rhombohedral CuAgV2O6 in R3
functional: r2SCAN
mean electron mass: 2.04 electron masses